Computed values

| Compound | Symmetry | Functional | net magnetization [μ_B/atom] |
|---|---|---|---|
| Ti-Mo-Al compound Ti2MoAl | No. 123 | r2SCAN | 0.00 |
| bismuth aluminum chromium oxide (Bi2AlCrO6) | No. 14 | r2SCAN+U | 0.00 |